Within harmonic transition-state theory on optB88-vdW//rev-vdW-DF2, CH2N* dissociation to CH2* + N* on the CoSi(100) surface exposing both Co and Si (remark: the same calculation in rev-vdW-DF2 missed its lab check on barriers) is found to have a log10 of the forward rate constant in s⁻¹ (200 °C) of -1.0, a log10 of the forward rate constant in s⁻¹ (300 °C) of 1.5, a log10 of the forward rate constant in s⁻¹ (400 °C) of 3.2 and a log10 of the backward rate constant in s⁻¹ (300 °C, per site at unit coverages) of 4.0.

The reaction RuO4 → RuO3* + O* at a full inhibitor layer of butylamine (bound by BuNH2 → C4H10N* + ½ H2; 2.5 per nm²) on Ru(0001) (clean surface) (1.57 nm² surface unit cell, gas-phase pressure of 10 Pa) was studied in transition-state theory on optB88-vdW//r²SCAN+rVV10 (remark: not checked against measurements; from a constrained structure, not a true saddle; its electronic state is in doubt; the product can fall back, so it assumes a further step that takes 1 s; with estimated vibrations), where its log10 of the net rate per site in s⁻¹, ignoring competing reactions (150 °C) equals -1.5, its log10 of the net rate per site in s⁻¹, ignoring competing reactions (250 °C) equals -1.2 and its log10 of the net rate per site in s⁻¹, ignoring competing reactions (350 °C) equals -0.9.